Computed values

gaseous WOCl4(thf), name: tetrachlorooxo(tetrahydrofuran)tungsten
functional: binary-encounter-Bethe (BEB) theory on Hartree-Fock orbitals with an ωB97M-V threshold
remark: not checked against measurements; its ionization threshold is unsure
total electron-impact ionization cross section at 100 eV: 26.7 Å²
total electron-impact ionization cross section at 200 eV: 21.5 Å²
total electron-impact ionization cross section at 500 eV: 12.8 Å²
total electron-impact ionization cross section at 1000 eV: 7.78 Å²

bulk CuCl2 (C2/m), etch reaction CuCl2(s) + 2 SMe2(g) → CuCl2(SMe2)2(g)
functional: HSE06-D3(BJ)//r2SCAN+rVV10
remark: only r2SCAN+rVV10 has a lab check's verdict
overall reaction energy per atom removed: -0.02 eV

interstitial H near the interface of amorphous Al2O3 on SnO(001), 0.0 Å into SnO from interface 1, bonded to 1 O in charge state +1 and to 1 Sn in charge state -1
functional: HSE06+D3(BJ)
remark: one site in one model; a metastable level; includes a wider rearrangement of the stack; the H stays a proton, with its electrons on the stack's own atoms; this method missed its lab check
transition level above valence band of SnO (0/-1): 0.22 eV
transition level below conduction band of SnO (0/-1): 0.03 eV
transition level above valence band of amorphous Al2O3 (0/-1): 3.21 eV
transition level below conduction band of amorphous Al2O3 (0/-1): 2.23 eV

the reaction Al(iPr-amd)I2* → AlI2* + iPr-amd* on Al-terminated Ni2Al3(10-11), iPr-amd: N,N'-diisopropylacetamidinate
functional: harmonic transition-state theory on optB88-vdW//rev-vdW-DF2
remark: the same calculation in rev-vdW-DF2 missed its lab check on barriers; the barrier may be far too high, as the path may not begin at the reactant's lowest pose; only an estimate, as no saddle converged
log10 of the forward rate constant in s⁻¹ (200 °C): 3.2
log10 of the forward rate constant in s⁻¹ (300 °C): 5.2
log10 of the forward rate constant in s⁻¹ (400 °C): 6.6
log10 of the backward rate constant in s⁻¹ (300 °C, per site at unit coverages): 0.8
log10 of the reaction probability per collision from the gas (300 °C): 0.0

monoclinic ZrO2 (P21/c), Cl on O's site next to Sc on Zr's site, charge -1, spin 1/2, on the O site with 3 Zr at a mean 2.09 Å, about C1 symmetry, nucleus: Sc with 6 O at 2.03 to 2.61 Å and 1 Cl at 2.40 Å, part of the defect, 4.63 Å from the atom with the most spin
functional: PBEsol on HSE06 geometries
remark: not checked against measurements
quadrupole coupling eQVzz/h of ⁴⁵Sc: -16.3 MHz

4H-silicon carbide (P6_3mc), complex of Si-site Ge and Si-site vanadium, 4H polytype, charge 0, spin 1/2, on the hexagonal site of Si and the quasi-cubic site of Si, about Cs symmetry, nucleus: Si with 4 C at 1.86 to 1.90 Å, 3.15 Å from the atom with the most spin, mean of 2 alike
functional: HSE06 hybrid DFT
remark: the isotropic part lacks core polarization
principal ²⁹Si hyperfine value (smallest in size): -23.2 MHz
principal ²⁹Si hyperfine value (middle in size): -23.5 MHz
principal ²⁹Si hyperfine value (largest in size): -28.4 MHz

palladium cluster (n = 3) on a bare NiAl(110) substrate, lowest-energy isomer identified, without surface reaction
functional: RPBE
remark: the same calculation in r2SCAN+rVV10 missed its lab check
binding energy per atom against isolated adatoms (positive if bound): 0.06 eV
energy to detach one atom as an isolated adatom: 0.08 eV
binding energy per atom against free atoms (positive if bound): 3.25 eV

amorphous indium gallium zinc oxide with an atomic ratio of In:Ga:Zn = 4:1:1, O atom (bonded to 2 In and 1 Zn at 2.06 to 2.20 Å), pristine structure from quench run 7
functional: r2SCAN meta-GGA
remark: such values missed their lab check; a learned potential made the glass
quadrupole coupling C_Q of ¹⁷O: -3.14 MHz
field-gradient asymmetry η: 0.86

corundum (aluminum oxide), Al-site Os, charge -2, spin 1/2, about C1 symmetry, nucleus: O with 3 Al at 1.74 to 1.89 Å and 1 Os at 2.39 Å, 2.39 Å from the atom with the most spin
functional: r2SCAN on HSE06 geometries
remark: this charge is never the stable one
quadrupole coupling eQVzz/h of ¹⁷O: 1.97 MHz
net spin on the atom (in its Voronoi cell): 0.149 electrons

reaction Ti(N(CH3)2)4* → Ti(N(CH3)2)3* + N(CH3)2* on Si-terminated C54-TiSi2(111) precovered with 5.5 I per nm², cell cross-section 1.82 nm^2
functional: RPBE//rev-vdW-DF2
remark: the barrier may be too high, as the path starts above the reactants' lowest state; the layer rearranges into a higher form than its reference, and a lower one may exist; any barrier to entering the layer is left out
energy of the transition state relative to the gas-phase reactant: 1.81 eV

cubic GaP (gallium(III) phosphide) (F-43m), lattice P atom given an initial recoil energy, 144-atom simulation box at 0 K, one trajectory at recoil energy 39.1 eV, 4 bonded Ga neighbours, knock-on along [0.32 -0.48 1] at 26° to the direction towards one of them, Ga atom 2.1 Å forward along the recoil axis and 1.0 Å off it
functional: HSE06 on r2SCAN geometries
remark: not checked against measurements; may be off, as a trajectory didn't conserve energy well
potential energy over the perfect crystal's (at the trajectory's highest frame): 28.67 eV

amorphous Ga-Zn oxide (Ga:Zn = 1:5), O atom (bonded to 1 Ga and 3 Zn; 2.58 Å from the defect) at an O vacancy holding two H (charge 0; as two H on metals; the missing O was bonded to 4 Zn; nearest metals Zn at 2.0 Å, Zn at 2.1 Å, Zn at 2.4 Å, Zn at 2.8 Å and Zn at 2.9 Å)
functional: r2SCAN meta-GGA
remark: such values missed their lab check; a learned potential made the glass; includes a lasting rearrangement of the glass
quadrupole coupling C_Q of ¹⁷O: 2.88 MHz
field-gradient asymmetry η: 0.83

CaO in the rock-salt structure with Be occupying 2 of the 16 Ca sites in the cell, single SQS, zero stress, space group P-1, pseudocubic axes a ≤ b ≤ c
functional: DFT-LDA
remark: the same calculation in PBEsol on the r2SCAN+rVV10 structure missed its lab check
optical permittivity along a: 3.73
optical permittivity along b: 3.73
optical permittivity along c: 3.72

the gas-phase oxidative addition NbCp(CO)3 + CH3CH2I → Nb(C2H5)CpI(CO)3
functional: ωB97M-V//ωB97X-D3(BJ)
remark: this method missed its lab check on transition metals' reaction enthalpies
reaction enthalpy at 298 K: -172.4 kJ/mol
Gibbs energy of reaction at 100 °C and 1 bar: -102.8 kJ/mol
Gibbs energy of reaction at 200 °C and 1 bar: -83.8 kJ/mol
Gibbs energy of reaction at 300 °C and 1 bar: -65.0 kJ/mol
Gibbs energy of reaction at 400 °C and 1 bar: -46.3 kJ/mol

a bilayer of PtSSe (S-Pt-Se from the bottom) on PtSe2 sliding from AbC AbC to AbC BcA stacking, sites lettered from the bottom, anions in capitals, strained to a common lattice
functional: rev-vdW-DF2
remark: not checked against measurements
lattice constant: 3.669 Å
change in the electrostatic potential step (vacuum above minus below): 97.6 mV
switchable 2D polarization (half the magnitude of the change in the vertical dipole per area): 0.432 pC/m

amorphous indium gallium zinc oxide with an atomic ratio of In:Ga:Zn = 3:2:1, In atom (bonded to 6 O at 2.12 to 2.25 Å), pristine structure from quench run 4
functional: r2SCAN meta-GGA
remark: such values missed their lab check, which had only other elements; a learned potential made the glass
quadrupole coupling C_Q of ¹¹⁵In: -135 MHz
field-gradient asymmetry η: 0.36

rutile TiO2 with 1 In for Ti and 1 Cl for O in 16 formula units, lowest arrangement found, stress-free, space group Cm
functional: DFT (PBEsol)
remark: not checked against measurements; the rutile cell can't hold a distortion that may lower it
lowest zone-center optical phonon (48-atom cell, no LO-TO splitting): 43 cm-1
highest zone-center optical phonon (48-atom cell, no LO-TO splitting): 816 cm-1

SiF3-SiF3 + H2O in water, Si-Si bond cleavage (cluster model of silicon), neat H₂O, associative path, 3 added explicit H₂O
functional: ωB97M-V/C-PCM//B3LYP-D4
remark: this method missed its lab check
Gibbs energy barrier at 25 °C (largest rise from the reactants or any minimum reached first): 58.0 kJ/mol
log10 of the Eyring rate per bond in s⁻¹ (25 °C, in pure water): 2.6

gaseous GeFI, name: fluoroiodogermylene
functional: binary-encounter-Bethe (BEB) theory on G0W0 levels//ωB97X-D3(BJ)
remark: not checked against measurements
electron-impact ionization rate coefficient (Maxwellian electrons, kT = 2 eV): 4.5e-16 m³/s
electron-impact ionization rate coefficient (Maxwellian electrons, kT = 3 eV): 3.3e-15 m³/s
electron-impact ionization rate coefficient (Maxwellian electrons, kT = 5 eV): 1.9e-14 m³/s
electron-impact ionization rate coefficient (Maxwellian electrons, kT = 10 eV): 8.3e-14 m³/s

initially bare AlN(10-10), after adsorbing 2.2 Cl per nm², reaction 1/2 Cl2(g) → Cl(surface), 0.93 nm² cell
functional: r2SCAN+rVV10
remark: not checked against measurements
mean reaction energy (from zero up to this coverage): -2.10 eV

α-cristobalite SiO2(101) with single silanols (one OH per surface Si) at 4.9 per nm², reaction O-ZnMe* + O3 → O-Zn(OOOMe)* (oxidant's insertion; following O-H* + ZnMe2 → O-ZnMe* + CH4; the grafted Zn is bonded to one O of the surface), periodic surface cell, 1.63 nm²
functional: ωB97M-V//r2SCAN+rVV10
remark: not checked against measurements; a spin crossing wasn't calculated; its electronic state is in doubt; one determinant describes ozone poorly; the surface has already gained unpaired spins
activation barrier (from the adsorbed state): 0.19 eV
overall barrier (largest rise from any state to a later one): 0.19 eV

non-crystalline In-Ga oxide of metal composition In:Ga = 1:5, O atom (bonded to 1 In and 2 Ga; 3.52 Å from the defect) at interstitial H (charge -1; as H on metal; nearest metals Ga at 1.5 Å, Ga at 2.6 Å, Ga at 2.7 Å, In at 2.8 Å and Ga at 3.1 Å)
functional: r2SCAN meta-GGA
remark: such values missed their lab check; a learned potential made the glass; usually not the lowest form at this charge; includes a lasting rearrangement of the glass
quadrupole coupling C_Q of ¹⁷O: 3.76 MHz
field-gradient asymmetry η: 0.53

reaction AlH3(N(CH3)3)* → AlH2(N(CH3)3)* + H* on Al/Sc-terminated Al3Sc(111) precovered with 2.5 (MeCp) per nm², cell cross-section 2.03 nm^2
functional: harmonic transition-state theory on r2SCAN+rVV10//rev-vdW-DF2
remark: the same calculation in rev-vdW-DF2 missed its lab check on clean surfaces' barriers; the surface itself rearranges; the layer rearranges into a higher form than its reference, and a lower one may exist; it may split as it lands; may include a further rebuilding of the surface; may be too fast, as any rise to the separated fragments isn't counted
log10 of the forward rate constant in s⁻¹ (200 °C): 10.0
log10 of the forward rate constant in s⁻¹ (300 °C): 10.4
log10 of the forward rate constant in s⁻¹ (400 °C): 10.6

near-interface N_O with added H in a-SiO2/a-InGaZnO4 (model 2), depth in a-InGaZnO4 = 3.5 Å, relative to interface 2
functional: HISS
remark: one site in one model; includes a wider rearrangement of the stack; the passivant doesn't stay bonded at the defect; not checked against measurements
binding energy (positive if bound) relative to a free H atom (charge +2 before and after): 3.89 eV
binding energy (positive if bound) relative to a free H atom (charge +1 before and after): 5.12 eV

hydrogenated amorphous silicon carbide (SiC:H) with 42% H (modelled as Si40C44H60), reaction Si-CH3 + H2S → Si-SH + CH4 of one molecule with one Si-CH3 bond, at one 1.87 Å bond picked for a low transition state, with the attacked Si bonded to 1 H and 3 C, and the leaving C to 3 H and 1 Si at angles of 107°, 112° and 114° to the bond
functional: transition-state theory on r2SCAN+rVV10
remark: not checked against measurements; the glass is a bond-switching model; no tunnelling or back reaction
log10 of the prefactor in s⁻¹ (including the zero-point term, 900 °C): 13.8

metathesis reaction BH(CH3)2 + SiH4 → BH2CH3 + SiH3CH3 in the gas phase
functional: transition-state theory with Eckart tunneling on PBE0-D3(BJ)//ωB97X-D3(BJ)
remark: not checked against measurements
log10 of the rate constant in cm³ molecule⁻¹ s⁻¹ (100 °C, high-pressure limit): -25.6
log10 of the rate constant in cm³ molecule⁻¹ s⁻¹ (200 °C, high-pressure limit): -23.1
log10 of the rate constant in cm³ molecule⁻¹ s⁻¹ (300 °C, high-pressure limit): -21.5
log10 of the rate constant in cm³ molecule⁻¹ s⁻¹ (400 °C, high-pressure limit): -20.3

amorphous Ga-Zn oxide (Ga:Zn = 5:1), Ga atom (bonded to 5 O; 3.85 Å from the defect) at an O vacancy holding one H (charge +1; as H on metal; the missing O was bonded to 2 Ga and 1 Zn; nearest metals Ga at 2.0 Å, Ga at 2.0 Å, Zn at 2.6 Å, Ga at 3.1 Å and Ga at 3.3 Å)
functional: LAK on r2SCAN geometries
remark: such values missed their lab check; a learned potential made the glass
quadrupole coupling C_Q of ⁷¹Ga: -8.1 MHz

a-ZrO2/a-SiO2 stack, O atom (bonded to 3 Zr at 2.00 to 2.24 Å; 3.5 Å from the defect's centre; 4.4 Å into the amorphous ZrO2 from the interface) at interstitial H (charge -1; 3.1 Å into the amorphous ZrO2 from the interface) in a stack
functional: HSE06 ΔSCF
remark: atoms' shifts narrowly missed their lab check; one small model of the interface
core-level O 1s binding-energy shift (relative to the mean line inside the amorphous ZrO2 without the defect): -0.61 eV

amorphous InGaZnO4 with 6.9 OH per nm², C atom (bonded to 3 H and N; C-N 1.48 Å; one of 2 alike) of intact adsorbed Hf(NEtMe)4, coverage 0.43 per nm²
functional: PBEsol ΔSCF on r2SCAN+rVV10 geometries
remark: its lab check passed, but had no case like this; one small patch, and a learned potential made the glass; the surface is metastable, as it has a lower form; at best metastable, as a reacted form is lower
core-level C 1s binding energy (from the vacuum level of the adsorbate-free surface, calibrated to one measured line): 290.38 eV

Si-O bond-breaking step in the wet etch of Si(OSiH3)(CH3)2-OSiH3 (low-k organosilicate glass cluster model) by aqueous HF with HCl, extra explicit H2O: 3, etchant: 1 mol/L, preassociated, mechanism: associative
functional: r2SCAN-D4/SMD//B3LYP-D4
remark: this method missed its lab check
Gibbs energy of the reactant complex relative to the separated reactants (25 °C): 30.5 kJ/mol
Gibbs energy of the first transition state relative to the separated reactants (Si-F forms and 3 H transfers, 25 °C): 77.7 kJ/mol
Gibbs energy of the intermediate relative to the separated reactants (adduct, 25 °C): 75.3 kJ/mol
Gibbs energy of the product complex relative to the separated reactants (25 °C): 20.4 kJ/mol

O vacancy near the amorphous HfO2/amorphous Al2O3 interface, 1.9 Å from interface 1 in a-HfO2, coordinated by 3 Hf
functional: r2SCAN meta-GGA
remark: one site in one model; the glass itself may hold the carrier; the defect moves or rebonds away from this site; a lower structure may be missing; the same calculation in HSE06 missed its lab check
transition level above valence band of amorphous HfO2 (+2/-2): 3.79 eV

a-HfO2/a-In3GaZn2O8 stack, O atom (bonded to 3 Hf at 2.00 to 2.21 Å; 0.3 Å from the defect's centre; 4.3 Å into the amorphous HfO2 from the interface) at an O vacancy (charge +2; 4.4 Å into the amorphous HfO2 from the interface) in a stack
functional: HSE06 ΔSCF
remark: atoms' shifts narrowly missed their lab check; one small model of the interface; includes a wider rearrangement of the stack; atoms move off their sites; the defect has rebonded away from its first site
core-level O 1s binding-energy shift (relative to the mean line inside the amorphous HfO2 without the defect): 0.53 eV